First-principles data

An Al atom (in C3H11AlN; bonded to 2 H and N, and to 3 Cu of the surface) of reacted AlH3(NMe3) (split into C3H11AlN (on Cu) and H (on Cu)) on adsorbate-free Cu (111) facet (coverage 1.14 × 10¹⁴ cm⁻²) was studied in RPBE ΔSCF on r²SCAN+rVV10 geometries (remark: not checked against measurements; other products may be lower), where its core-level Al 2p3/2 binding-energy shift (relative to Al bonded to 3 H and N in gaseous AlH3(NMe3), after adding the adsorbate-free surface's work function) equals -0.82 eV.
gaseous WI⁻ (quintet, anion of: tungsten monoiodide) was studied in ωB97M-V//ωB97X-D3(BJ) (remark: a ground state's spin is unsure), where its spin-state electronic energy gap (septet minus quintet) equals 0.21 eV.
CH<sub>3</sub>C(C)CH<sub>2</sub>(ads) → CH<sub>3</sub>C(C)CH(ads) + H(ads) on the Ni(111) surface was studied in harmonic transition-state theory on optB88-vdW//rev-vdW-DF2 (remark: the same calculation in rev-vdW-DF2 missed its lab check on barriers), where its decadic logarithm of the forward rate coefficient in s⁻¹ at 200 °C equals 8.4, its decadic logarithm of the forward rate coefficient in s⁻¹ at 300 °C equals 9.3, its decadic logarithm of the forward rate coefficient in s⁻¹ at 400 °C equals 9.9 and its base-10 logarithm of the per-site reverse rate constant in s⁻¹ at 300 °C and unit coverages equals 7.9.
Within HSE06, a silicon–carbon divacancy (Va<sub>Si</sub>–Va<sub>C</sub>) in 4H-silicon carbide (at the h site of Si and the k site of C, spin moment 1 μB in charge state +1 and 2 μB in charge state 0) (remark: the spin is unsure; may be a broken-symmetry spin state) is found to have a mass-weighted lattice relaxation ΔQ between the +1 and 0 charge states of 0.73 amu^½ Å and a maximum atomic displacement between charge states +1 and 0 of 0.07 angstrom.
gaseous BH2Ph (name: phenylborane) was studied in ωB97M-V//ωB97X-D3(BJ) (remark: not checked against measurements), where its vertical ionization energy equals 9.41 eV, its first adiabatic ionization energy equals 9.12 eV, its VEA equals 0.30 eV, its adiabatic electron affinity equals 0.45 eV and its anion vertical detachment energy equals 0.47 eV.
the gas-phase dissociative electron attachment e⁻ + ReOCl3 → ReCl3 + O⁻ was studied in PBE0-D3(BJ)//ωB97X-D3(BJ) (remark: not checked against measurements), where its thermochemical threshold at 0 K equals 4.80 eV.
one Zr atom on free-standing monolayer h-BN with a four-atom hole (one B and its three neighbours) was studied in rev-vdW-DF2 on r²SCAN+rVV10 geometries (remark: the same calculation in r2SCAN+rVV10 missed its lab check), where its E<sub>b</sub> at the lowest-energy site, relative to the free atom (positive = bound) equals 4.14 eV and its energy at the most stable site relative to an adatom on the pristine sheet equals -3.05 eV.
Within rev-vdW-DF2, Al in place of one Mo atom in the top plane of the Mo(110) surface (remark: this method missed its lab check on pure metals) is found to have a substitution energy of Al for Mo relative to bulk Al and bulk Mo of -1.32 eV and a seg. energy (ref. like site at depth 4.4 Å, negative favors this site) of -0.78 eV.
Interstitial nitrogen (N<sub>i</sub>) in InGaZnO<sub>4</sub> (IGZO) in P2/m (ordered cation arrangement, net magnetization 0 μB (q = +5), 1 μB (q = +4)) was studied in HISS + one-dimensional multiphonon theory with HSE06 coupling (remark: one charge is never the lowest (negative U); an unsure charge correction; other routes probably dominate; such values missed their lab check badly, and real capture can be far faster), where its direct nonradiative multiphonon electron capture cross section at room temperature, initial charge state +5 equals 2.9e-22 cm².
Within PBEsol ΔSCF on r²SCAN+rVV10 geometries, a surface Hf atom (bonded to 6 O, and to N of the adsorbate; 1.8 Å below the adsorbate-free surface's top heavy atom) beside intact adsorbed NMe3 on hydroxylated (-111) face of monoclinic-phase HfO<sub>2</sub> bearing 2.3 terminal and 2.3 bridging OH groups per square nanometer (coverage 0.76 × 10¹⁴ cm⁻²) (remark: its lab check passed, but had no case like this; less sure for a transition metal in a compound) is found to have a Hf 4f7/2 binding energy shift relative to the substrate peak of -0.13 eV.
Within PBEsol, beta-TiCu<sub>4</sub> (r2SCAN-optimized geometry with lattice parameters b < a < c) is found to have a G/A (ballistic) across (111) of 0.504 ×10¹⁵ S/m².
Within DD-PBE0, interstitial H in non-crystalline Ga-Zn oxide of metal ratio Ga:Zn = 2:1 (E<sub>F</sub> at CBM, ½H<sub>2</sub> as reference state, 168-atom structure no. 8) (remark: a learned potential made the glass; not checked against measurements) is found to have an E<sub>f</sub> at the most stable site (q = +1) of 0.32 eV and a formation energy at the most stable site in charge state -1 (hydride only at charge -1) of -0.54 eV.